Simulation summary

SrPt3Cu2 (P6/mmm) | HSE06 | E_f: -0.60 eV/atom